Calculated properties

SiO2 on Si(001) under 1.5% biaxial tension, Si atom (bonded to 1 H at 1.49 Å and 4 O at 1.69 to 1.75 Å; bonded to the added H; 4.3 Å into the amorphous SiO2 from the interface) at interstitial H (charge -1; 5.3 Å into the amorphous SiO2 from the interface) in a stack; r²SCAN ΔSCF on HSE06 geometries (remark: atoms' shifts narrowly missed their lab check; one small model of the interface; the frozen core made Si's shifts 12% too large in test molecules); Si 2p core-level shift (CLS) referenced to the same atom in the defect-free cell -2.35 eV
monoclinic zirconia, Ga incorporated on the Zr sublattice (Ga<sub>Zr</sub>), q = -1; DFT (PBEsol); nearest-neighbor Ga–O distance 1.93 Å; spring constant for stretching between gallium and the closest oxygen atom 5.4 eV/Å²; 2nd shortest Ga-O interatomic distance around Ga 1.98 Å; k<sub>stretch</sub>(Ga–O) for the 2nd closest O atom to Ga 2.5 eV/Å²; separation between gallium and its 3rd closest neighbouring oxygen atom 2.04 Å; Ga–O stretching force constant for the 3rd nearest O atom 1.9 eV/Å²